Calculated properties

In experiments on K2ZnO2 (Ibam), the density is 3.36 g/cm³ (single crystal, directly measured, not X-ray). When K2ZnO2 (space group Ibam) is calculated with r²SCAN+rVV10, the ρ_calc is 3.56 g/cm3 and the cohesion energy is 3.37 eV atom⁻¹.
When NbSe2Cl2 (space group C2/m) is calculated with r²SCAN, the ρ_calc is 4.28 g/cm3, the formation energy ΔEcp relative to the most competing phases is 2 meV per atom and the cohesion energy is 3.94 eV atom⁻¹.
When NaAuF6 (space group R-3) is calculated with r²SCAN, the ρ_calc is 4.86 g/cm3, the formation energy ΔEcp relative to the most competing phases is -182 meV per atom and the cohesion energy is 2.85 eV atom⁻¹.
Measurements on YCuSe2 (trigonal, P-3) find a density of 5.57 g/cm³ (X-ray). When YCuSe2 (space group P3m1) is calculated with r²SCAN, the ρ_calc is 5.59 g/cm3, the formation energy ΔEcp relative to the most competing phases is 12 meV per atom and the cohesion energy is 4.70 eV atom⁻¹.
Experimentally, OsSi (Pm-3m) has a density of 13.98 g/cm³ (CsCl type). When osmium monosilicide (space group Pm-3m) is calculated with PBE, the ρ_calc is 14.01 g/cm3, the formation energy ΔEcp relative to the most competing phases is 34 meV per atom, the cohesion energy is 6.81 eV atom⁻¹ and the D(EF) is 0.15 per eV per atom.
When Y2AsI2 (space group R-3m) is calculated with optB86b-vdW, the ρ_calc is 5.42 g/cm3, the formation energy ΔEcp relative to the most competing phases is -103 meV per atom and the D(EF) is 0.29 per eV per atom.
Experimentally, Pd3Te2 (Rh3Te2 type, Cmcm) has a density of 9.87 g/cm³ (X-ray density, X-ray diffraction). We ran r²SCAN on Pd3Te2 (space group R32) and found that its ρ_calc is 8.86 g/cm3, its cohesion energy is 3.77 eV atom⁻¹ and its D(EF) is 0.333 per eV per atom.
We ran PBE on NbRh5 (space group P-62m) and found that its ρ_calc is 11.53 g/cm3, its formation energy ΔEcp relative to the most competing phases is 40 meV per atom, its cohesion energy is 6.25 eV atom⁻¹ and its D(EF) is 1.27 per eV per atom.
In experiments on Cd3PCl3 (trigonal, P-3), the density is 4.4 g/cm³ (powder, measured density). We ran r²SCAN+rVV10 on Cd3PCl3 (space group Pm-3m) and found that its ρ_calc is 4.94 g/cm3, its formation energy ΔEcp relative to the most competing phases is 58 meV per atom and its cohesion energy is 2.56 eV atom⁻¹.
In the lab, GaAsO4 (hexagonal, P3121) shows a density of 4.2 g/cm³. We ran r²SCAN+rVV10 on GaAsO4 (space group P-421m) and found that its ρ_calc is 6.14 g/cm3, its formation energy ΔEcp relative to the most competing phases is 18 meV per atom and its cohesion energy is 4.60 eV atom⁻¹.
We ran PBE on Cs8Sb2O9 (space group P-1) and found that its ρ_calc is 4.48 g/cm3, its formation energy ΔEcp relative to the most competing phases is 10 meV per atom and its cohesion energy is 3.51 eV atom⁻¹.
When Th2Pd (space group I4/mcm) is calculated with PBE, the ρ_calc is 11.81 g/cm3, the formation energy ΔEcp relative to the most competing phases is -5 meV per atom, the cohesion energy is 5.94 eV atom⁻¹ and the D(EF) is 1.13 per eV per atom.